DFT results

Q: What does HSE06 give for phosphorus on the titanium site (P_Ti) in melt-quenched amorphous TiO2 (remark: this method failed its lab check; a learned potential made the glass; the carrier often lies away from the defect)?
A: The std. dev. of the 0/-1 charge transition level (above VBM, over sites) is 0.18 eV and the std. dev. of the +1/-1 charge transition level (above VBM, over sites) is 0.11 eV.

Q: What does r2SCAN with spin–orbit coupling give for holes in hafnium indium carbide MAX phase (#194) (remark: The undoped crystal's own electrons and holes change the coefficient by 10 μV/K or more up to 10²¹ per cm³ at 300 K, up to 10²¹ at 600 K and up to 10²¹ at 900 K, and the second set's often at heavier doping and lower temperature too. Those values hang on the overlap, and on giving electrons and holes the same relaxation time. r2SCAN can close a real gap)?
A: The maximum S²σ/τ at room temperature is 0.081 ×10¹⁰ W/(m K² s).

Task: estimate the r2SCAN result for Sm2O3 (Ia-3) (at 600 K).
Answer: polycrystalline lattice thermal conductivity (100 nm grain size) 3.4 W m-1 K-1, ρc_v 2.41 MJ/(m³ K), heat-capacity-weighted anharmonic linewidth-to-frequency ratio in percent 3.4 and 3rd-order/2nd-order force ratio in percent for thermal displacements with classical statistics 21

Task: estimate the r2SCAN result for the Mössbauer signal from 197Au nuclei in Mn4AuGaN2 (#187).
Answer: gold quadrupole splitting Δ -0.92 mm/s, principal EFG component V_zz at the Au site -7.86 ×10²¹ V/m² and EFG asymmetry (Au) 0.78

Task: estimate the r2SCAN+rVV10 and r2SCAN result for MgSnAsP (#9).
Answer: polaron-renormalized hole effective mass 0.45 m_e

Task: estimate the r2SCAN+rVV10 shifted to the HSE06 gap result for K2CeScS4 (P2/m).
Answer: calculated energy difference ΔE (absorption onset minus band gap) 0.06 eV, photon energy at which the direct absorption coefficient reaches 10 μm⁻¹ 5.18 eV, optical absorption coefficient for vertical transitions at a wavelength of 589 nm 0.00 per μm and limiting efficiency of a 0.5-micrometre-thick solar cell based on the direct absorption spectrum 10.0 %

Q: What does r2SCAN give for Ir2ZnSn2 (Immm)?
A: The principal EFG component V_zz at the Ir site is -15.3 ×10²¹ V/m², the EFG asymmetry (Ir) is 0.21, the magnitude of the Ir quadrupole coupling constant is 302 MHz and the highest ν_NQR(Ir) is 152 MHz.

Task: estimate the r2SCAN with HSE06 band edges result for the tantalum self-interstitial (Ta_i) in M-type yttrium orthotantalate (growth conditions giving the lowest defect formation energy) (remark: further charges may be stable).
Answer: energy of formation for net charge +1 with the electron chemical potential at the VBM 0.54 eV